Simulation summary

r2SCAN+U gives Sn4W4O17 in P1, triclinic a first-step weight loss due to O2 release of 1.3 %.
DFT-r2SCAN gives Hf2ZrTiWC5 in P63mc a volume per atom of 12 A^3/atom.
r2SCAN, against HSE06's band edges gives interstitial H in chalcopyrite BeCN2 in I-42d a donor CTL below the CB minimum of 1.59 eV, an acceptor ionization energy ΔE_A from the valence band edge of 3.59 eV, a trap depth of the deepest defect level, relative to the nearest band edge of 1.59 eV and a H⁺ interstitial formation energy at the valence band edge of 0.91 eV.
DD-RSH-CAM with spin-orbit coupling gives AcZrO2N in Pc a calculated DD-RSH-CAM direct–fundamental gap difference E_g,dir − E_g of 0.03 eV.
DFT-HSE06 gives BaLu2O4 in Cmcm a calculated direct gap E_g^dir of 4.43 eV and a calculated electronic band gap E_g with SOC included of 4.36 eV.
DFT-r2SCAN predicts that CuSc5O8(0 1 1) in C2, monoclinic has an E_surf of 1.2 J m-2.
DFT-HSE06 predicts that tristrontium silicate in P63mc, hexagonal has a calculated E_g of 4.2 eV.
DFT-r2SCAN gives Mg3In4(0 0 1) in I4/mmm, tetragonal (slab: large) a r²SCAN adsorption energy of Cl of -0.86 eV.
r2SCAN+rVV10 gives Mg2SeS(10-14) in R-3m, rhombohedral an E_surf of 0.6 J m-2.
r2SCAN+U predicts that NiTi11O24 in Cmmm, orthorhombic has a shear modulus of 118 GPa and a modulus of elasticity in tension of 302 GPa.
r2SCAN+rVV10 predicts that Na6SrBr8 in Fm-3m, cubic has a total magnetic moment per atom of 0.0 μ_B/atom.
DFT-r2SCAN gives TlBiMoO5 in P-1, triclinic a flatness of the equilibrium crystal shape of 1.43, a fraction of the Wulff shape covered by the predominant {hkl} family of 34 %, an average surface energy γ_avg of the Wulff particle of 0.21 J m-2 and a formation energy E_f of 5 nm NPs of -1.646 eV atom⁻¹.